{"compound": "MgRuO3", "space_group": "C2/c", "method": "MACE-MPA-0 (machine-learned potential)", "lowest optical phonon frequency at Γ (imaginary shown as negative) [cm^-1]": 53.20}